DFT results

DFT-r2SCAN run on TiV₃ (space group No. 129) finished: modulus of rigidity = 50 GPa, Young modulus = 131 GPa
DFT-r2SCAN run on inverse spinel O₄SnZn₂ (space group No. 74) finished: modulus of rigidity = 65 GPa, Young modulus = 173 GPa
r2SCAN+rVV10 run on LiIn (space group Fd-3m) finished: modulus of rigidity = 20.8 GPa, Young modulus = 53.5 GPa
DFT-r2SCAN run on InNdPt (space group No. 189) finished: modulus of rigidity = 34 GPa, Young modulus = 91 GPa
r2SCAN+U run on MgZnFe4O8 (space group F-43m) finished: modulus of rigidity = 74 GPa, Young modulus = 196 GPa
r2SCAN+U run on orthorhombic CrO₄V (space group No. 63) finished: modulus of rigidity = 63 GPa, Young modulus = 159 GPa
r2SCAN+U run on Ca3Fe3(AsO4)4 (space group P21/c) finished: modulus of rigidity = 33 GPa, Young modulus = 83 GPa
DFT-r2SCAN run on Rh3Ge (space group I4/mcm) finished: modulus of rigidity = 79 GPa, Young modulus = 214 GPa
DFT-r2SCAN run on lacroixite (AlFNaO₄P) finished: modulus of rigidity = 76 GPa, Young modulus = 188 GPa
DFT-r2SCAN run on Co₆Dy₃Ge₅ (space group No. 71) finished: modulus of rigidity = 70 GPa, Young modulus = 175 GPa
DFT-r2SCAN run on Ca2SnO4 (space group Pbam) finished: modulus of rigidity = 71 GPa, Young modulus = 181 GPa
DFT-r2SCAN run on CoTi₂V₂ (space group No. 139) finished: modulus of rigidity = 63 GPa, Young modulus = 168 GPa